Crystal	Space group	Case	experimental value	Method	Remark	Result
CaCuO2	P4/mmm	+1.5% uniaxial strain along [110], other dimensions held	unstrained CaCuO2 (P4/mmm): band gap = 1.5 eV	PBEsol	-	calculated band gap 0.00 eV
rhombohedral F6 Pb1 Sr1	R$\bar{3}$	-	-	TPSS	-	formation energy -2.67 eV per atom
cubic Ca1 Ga4 O8 Zn1	F$\bar{4}$3m	-	-	PBEsol	doubtful	hole mass (harmonic mean over directions) 3.869 m_e
tetragonal Be1 S4 Zn3	P$\bar{4}$m2	-	-	TASK	-	mean electron effective mass 0.38 electron masses
tetragonal Al4 As2 N1 P1	P$\bar{4}$2m	-	-	HSE06	-	lowest optical phonon at the zone centre (negative if imaginary) 116.1 cm⁻¹
tetragonal ordered Zn$_{0.8}$Hg$_{0.2}$O	I4/m	-	-	PBEsol	-	formation energy -1.07 eV per atom
orthorhombic Ag4 Al1	Immm	at 15 GPa	-	EAM (force field)	-	lowest optical phonon at the zone centre (negative if imaginary) 71.90 cm⁻¹
monoclinic F1 I2 K1 Sn1	P2$_{1}$/m	-1.5% biaxial strain in the (001) plane	-	HSE06+D3(BJ)	-	volume 29.6 Å³ per atom